Simulation summary

Task: estimate the DFT (r2SCAN) result for bcc cobalt.
Answer: net spin moment 1.9 μ_B/atom
Experimentally, it has a saturation moment per atom of 1.41 μB (bcc).

Task: estimate the DFT-PBEsol result for the (110) surface of TiCo (Pm-3m) (6.2 Å film) (remark: doubtful).
Answer: net spin moment 0.0 μ_B/atom

Q: What does DFT (LDA) give for Co4Al3Fe (Im-3m)?
A: The net spin moment is 0.6 μ_B/atom.

Q: What does DFT (LDA) give for Cu2MnSiS4 (Pmn21)?
A: The net spin moment is 0.6 μ_B/atom.